MoP₂ [Cmc2₁, no. 36], P = 3 GPa by DFT-LDA -> volume per atom 14.1 Å^3/atom